In experiments on In (I4/mmm), the C11 is 44.5 GPa (single crystal, 293 K), the C12 is 40.06 GPa (tetragonal, single crystal, 300 K, adiabatic), the C13 is 40.5 GPa (single crystal, 293 K) and the C33 is 45.15 GPa (tetragonal, single crystal, 300 K, adiabatic). Calculations on body-centered tetragonal indium with GGA-PBE yield a density of states within about 0.2 eV of the Fermi level of 0.469 states/eV per atom, a mean Fermi velocity of 14.30 10⁵ m/s, an elastic constant C11 of 40.81 GPa, an elastic constant C12 of 30.42 GPa, an elastic constant C13 of 33.28 GPa and an elastic constant C33 of 38.88 GPa.